Computed values

r2SCAN run on Zr at the Σ9 (111)/(-1-15)[1-10] asymmetric tilt grain boundary in fcc Cu, substituting for Cu 3.2 Å from the boundary plane, one solute atom per 1.00 nm² (remark: this method missed its lab check) finished: segregation energy from a substitutional site in bulk Cu (negative if bound) = -0.58 eV